Simulation summary

* non-crystalline Si3N4 functionalized with NH2 at 4.3 groups/nm² and NH at 4.3 groups/nm², I atom (bonded to Si) of intact adsorbed SiH2I2, coverage 0.86 × 10¹⁴ cm⁻²: r2SCAN ΔSCF on r2SCAN+rVV10 geometries (remark: not checked against measurements; one small patch, and a learned potential made the glass; the surface is metastable, as it has a lower form; partly dissociated, with a bond stretched by over 18%) I 3d5/2 core-level shift (CLS) from the line of I bound to Si in gas-phase SiH2I2 -2.71 eV, ΔBE_initial(I 3d5/2) vs. I bonded to Si in SiH2I2(g) -1.66 eV, core-hole screening part of the I 3d5/2 CLS relative to I bonded to Si in an isolated SiH2I2 molecule -1.05 eV
* (101)-oriented α-cristobalite SiO2 with a single-silanol surface concentration of 4.9 × 10¹⁴ cm⁻², I atom (in H2ISi; bonded to Si; accepting an H bond from O) of the adsorbed product of the step O-H* + SiH2I2 → O-SiH2I* + HI, coverage 0.61 × 10¹⁴ cm⁻²: HSE06 ΔSCF on r2SCAN+rVV10 geometries (remark: not checked against measurements; the product may have lower forms) I 3d5/2 core-level shift (CLS) from the line of I bound to Si in gas-phase SiH2I2 -0.39 eV
* non-crystalline Al2O3 carrying 7.2 OH per nm² of surface, I atom (bonded to Si; accepting an H bond from O) of intact adsorbed SiH2I2, coverage 0.90 × 10¹⁴ cm⁻²: HSE06 ΔSCF on r2SCAN+rVV10 geometries (remark: not checked against measurements; one small patch, and a learned potential made the glass; the surface is metastable, as it has a lower form; partly dissociated, with a bond stretched by over 18%; a bond of the surface opens) I 3d5/2 core-level shift (CLS) from the line of I bound to Si in gas-phase SiH2I2 -1.18 eV
* bare Si(100), with buckled dimers (p(2×2)), I atom (bonded to Hf, and to Si of the surface; one of 2 alike) of intact adsorbed HfI4, coverage 0.85 per nm²: r2SCAN ΔSCF on r2SCAN+rVV10 geometries (remark: not checked against measurements) I 3d5/2 core-level shift (CLS) from the line of I bound to Hf in gas-phase HfI4 -0.99 eV, ΔBE_initial(I 3d5/2) vs. I bonded to Hf in HfI4(g) 0.86 eV, core-hole screening part of the I 3d5/2 CLS relative to I bonded to Hf in an isolated HfI4 molecule -1.85 eV
* TiN(111) with a mixed O/OH termination (O:OH = 2:1) filling all sites of the next N layer, I atom (bonded to Hf; accepting an H bond from O; one of 4 alike) of intact adsorbed HfI4, coverage 1.08 × 10¹⁴ cm⁻²: PBEsol ΔSCF on r2SCAN+rVV10 geometries (remark: not checked against measurements; an idealized termination) BE(I 3d5/2) + Φ(adsorbate-free surface) − BE(I 3d5/2, I bonded to Hf in HfI4 gas) -3.35 eV
* bare Mo(110) surface, I atom (bonded to Hf, and to 3 Mo of the surface; one of 3 alike) of intact adsorbed HfI4, coverage 0.89 × 10¹⁴ cm⁻²: r2SCAN ΔSCF on r2SCAN+rVV10 geometries (remark: not checked against measurements; partly dissociated, with a bond stretched by over 18%) BE(I 3d5/2) + Φ(adsorbate-free surface) − BE(I 3d5/2, I bonded to Hf in HfI4 gas) -1.11 eV, I 3d5/2 XPS shift due to initial-state effects, relative to Hf-bound I in HfI4 vapor, after adding the work function of the surface without adsorbate 1.39 eV, I 3d5/2 final-state shift (screening part only) vs. Hf-bonded I in HfI4(g), after adding the adsorbate-free surface work function -2.50 eV
* OH-terminated m-HfO2(-111) (terminal OH: 2.3 nm⁻², bridging OH: 2.3 nm⁻²), I atom (in HfI3; bonded to Hf) of reacted HfI4 (split into HfI3 (on Hf and O) and I (on Hf)), coverage 0.76 × 10¹⁴ cm⁻²: HSE06 ΔSCF on r2SCAN+rVV10 geometries (remark: not checked against measurements; other products may be lower) I 3d5/2 core-level shift (CLS) from the line of I bound to Hf in gas-phase HfI4 -2.06 eV
* bare NiAl(110) surface, I atom (bonded to Si, and to Ni of the surface) of intact adsorbed SiI4, coverage 1.08 × 10¹⁴ cm⁻²: r2SCAN ΔSCF on r2SCAN+rVV10 geometries (remark: not checked against measurements; at best metastable, as a reacted form is lower) BE(I 3d5/2) + Φ(adsorbate-free surface) − BE(I 3d5/2, I bonded to Si in SiI4 gas) -1.49 eV, I 3d5/2 XPS shift due to initial-state effects, relative to Si-bound I in SiI4 vapor, after adding the work function of the surface without adsorbate 1.15 eV, I 3d5/2 final-state shift (screening part only) vs. Si-bonded I in SiI4(g), after adding the adsorbate-free surface work function -2.64 eV
* (2×2) phase of fcc-site O on Ir(111) at 1/4 ML coverage, I atom (bonded to Hf, and to 2 Ir of the surface; one of 2 alike) of intact adsorbed HfI4, coverage 0.98 × 10¹⁴ cm⁻²: PBEsol ΔSCF on r2SCAN+rVV10 geometries (remark: not checked against measurements; partly dissociated, with a bond stretched by over 18%; at best metastable, as a reacted form is lower; a bond of the surface opens) BE(I 3d5/2) + Φ(adsorbate-free surface) − BE(I 3d5/2, I bonded to Hf in HfI4 gas) -1.07 eV
* bare monoclinic ZrO2(-111), I atom (in H2ISi; bonded to Si, and to Zr of the surface) of reacted SiH2I2 (split into H2ISi (on O and Zr) and I (on Zr)), coverage 0.75 per nm²: PBEsol ΔSCF on r2SCAN+rVV10 geometries (remark: not checked against measurements; other products may be lower) I 3d5/2 core-level shift (CLS) from the line of I bound to Si in gas-phase SiH2I2 -1.15 eV
* bare RuAl(110) surface, I atom (bonded to Hf, and to 2 Ru of the surface; one of 2 alike) of intact adsorbed HfI4, coverage 1.00 × 10¹⁴ cm⁻²: PBEsol ΔSCF on r2SCAN+rVV10 geometries (remark: not checked against measurements; partly dissociated, with a bond stretched by over 18%) BE(I 3d5/2) + Φ(adsorbate-free surface) − BE(I 3d5/2, I bonded to Hf in HfI4 gas) -1.59 eV
* Ru(0001)-(2×2) with 0.25 ML of O in hcp sites, I atom (bonded to C, and to Ru of the surface) of intact adsorbed EtI, coverage 0.99 × 10¹⁴ cm⁻²: RPBE ΔSCF on r2SCAN+rVV10 geometries (remark: not checked against measurements) core-level I 3d5/2 binding-energy shift (relative to I bonded to C in gaseous EtI, after adding the adsorbate-free surface's work function) -1.04 eV